1. RuCu3Al8 [Pm-3m], neutral Al vacancy, 24-atom cell: BEEF-vdW density of states within about 0.4 eV of the Fermi level 0.421 states/eV per atom